Simulation summary

| Compound | Case | Method | Result |
|---|---|---|---|
| second activated complex formed as H₃PO₄ splits the germanium–oxygen bond of Ge(OH)₃-OGe(OH)₃ (a cluster mimicking GeO₂) in aqueous solution | 2 further explicit waters, etchant at 1 mol/L, associative path; at this point: H transfer | ωB97M-V/SMD//B3LYP-D4 | bond order (Wiberg) of the Ge–O linkage to the departing fragment 0.43; partial charge on the central Ge from IAO population analysis 1.74 e; IAO charge q(O) of the leaving atom -0.86 e |
| the first transition state in the aqueous cleavage of the Ge-O bond of Ge(OH)3-OGe(OH)3 (a cluster model of GeO2) by HF | 1 further explicit water, etchant at 1 mol/L, associative path; at this point: Ge-F forms and H transfer | ωB97M-V/SMD//B3LYP-D4 | bond order (Wiberg) of the Ge–O linkage to the departing fragment 0.69; partial charge on the central Ge from IAO population analysis 1.75 e; IAO charge q(O) of the leaving atom -0.94 e; forming-bond Ge–F Wiberg index 0.20 |
| second activated complex formed as HCl splits the germanium–oxygen bond of Ge(OGeH₃)₂(OH)-OGeH₃ (a cluster mimicking GeO₂) in aqueous solution | 3 further explicit waters, etchant at 1 mol/L, its parts already together, associative path; at this point: Ge-O breaks | ωB97M-V/SMD//B3LYP-D4 | bond order (Wiberg) of the Ge–O linkage to the departing fragment 0.13; partial charge on the central Ge from IAO population analysis 1.58 e; IAO charge q(O) of the leaving atom -0.84 e |